r²SCAN+rVV10 gives TlSmTe2 (space group R-3m) a bulk modulus of 35 GPa.
r²SCAN+U predicts that Be$_{2}$CrO$_{3}$ (space group No. 131) has a largest atomic moment of 2.79 μB, a magnetisation of 0.00 T and a lead of parallel spins over the best other order of -457 meV per magnetic atom.
HSE06 gives RaSnSe$_{2}$S (space group No. 62) a calculated least direct gap of 1.42 eV.
r²SCAN+D4 predicts that BiCdO$_{3}$ (space group No. 14) has a density of 8.81 g/cm³ and an energy above competing phases of 12 meV/atom.
r²SCAN gives Fe$_{3}$O$_{5}$ (space group No. 15) a volume of 10.1 Å³ per atom.
r²SCAN+rVV10 predicts that TlAl3Te5 (space group I212121) has a volume of 32.7 Å³ per atom.
r²SCAN gives ordered Cs$_{1.5}$Li$_{0.5}$NiO$_{2}$ (space group No. 139) a largest atomic moment of 1.30 μB, a magnetisation of 0.00 T and a lead of parallel spins over the best other order of -3 meV per magnetic atom.
r²SCAN gives Na$_{2}$BeSi$_{5}$O$_{12}$ (space group No. 20) a net magnetic moment of 0.00 μB per atom.
r²SCAN+rVV10 predicts that NbI3 (space group Pmmn) has a density of 5.46 g/cm³, an energy above competing phases of 22 meV/atom, a cohesive energy of 3.39 eV/atom and a states at Fermi level of 0.00 per eV per atom.
the RPA on formation and cohesion (on PBEsol's orbitals) gives MgNiGe (space group No. 62) a formation energy by the RPA of -0.37 eV per atom.
r²SCAN+rVV10 predicts that AgRhF6 (space group R-3) has a density of 5.28 g/cm³, an energy above competing phases of -56 meV/atom, a cohesive energy of 3.39 eV/atom and a states at Fermi level of 0.44 per eV per atom.
r²SCAN+rVV10 predicts that Ti2Cl (space group R-3m) has a volume of 18.2 Å³ per atom.